With DFT-r2SCAN, we obtain for Ni₄Zn₃Al₆Si in #194 a mass that the first step takes up as Al of 26.1 %.

Calculations on Sr₇Sn₃O₂ in #65 with DFT-r2SCAN yield a mass that the first step takes up as Al of 4.4 %.

Calculations on HfNb₂S₃ in #189 with DFT-r2SCAN yield a mass that the first step takes up as Al of 1.8 %.